Simulation summary

| crystal | method | remark | result |
|---|---|---|---|
| FeSe₂(101)/GaAs(110) junction | r2SCAN+rVV10 | - | work of separation 0.759 J/m²; shortest distance across 2.40 Å; interface dipole 0.0593 eV |
| bcc W(110)/cubic CuI(100) junction | r2SCAN+rVV10 | this method failed a lab check: work of separation | work of separation 1.84 J/m² |
| Cmcm YGe3(001) on P4/mmm BaNb4O6(001) | r2SCAN+rVV10 | - | work of separation 1.41 J/m²; shortest distance across 2.34 Å; contact potential 0.957 eV |
| Fm-3m Co(100) on Fm-3m Ba2MgWO6(100) | r2SCAN+rVV10 | this method failed a lab check: work of separation | work of separation 1.89 J/m² |